{"compound": "Ca2LaAg9", "space_group": "R-3m", "method": "r2SCAN", "unscreened Drude plasma energy [eV]": 3.79, "minimum unscreened ħω_p over polarizations [eV]": 3.60, "lowest plasmon energy [eV]": 3.34, "energy width of the transparent range above the plasmon [eV]": 0.00, "plasmonic FOM (−Re ε/Im ε) at 633 nm": 1.5, "αs (opaque sample) [%]": 25}